DFT results

formula, symmetry, system, method, result, experiment
FeMoPBi, P3m1, shear strain of +3.38% between the [0001] and [1-100] directions, SCAN, density of states at the Fermi level 0.673 states/eV per atom; mean Fermi velocity 2.977 10⁵ m/s; spin polarisation near the Fermi level -52.59 %; largest spin moment on one atom 1.886 μB, -
SnSi3O8, C2, -, RPBE, mean electron mass 0.81 m_e, -
SrTi2Si2, P-3m1, -, optB86b-vdW, volume 23.5 Å³/atom, -
cubic perovskite TiBaO3, -, relaxed from Pm-3m, GGA-PBEsol, energy of formation -3.22 eV/atom, TiBaO3 (P4mm): formation enthalpy -1659.8 kJ/mol (298 K)